First-principles data

PtSi (Pnma), (111) surface, outer planes as cut: Pt/Pt/Si/Pt at depths of 0.0/0.3/1.1/1.4 Å, axes: 5.7 × 3.6 × 6.0 Å by optB88-vdW//rev-vdW-DF2 (remark: not checked against measurements) => work function 5.14 eV [experiment: PtSi (Pnma): work function = 5.4 eV (300 K)]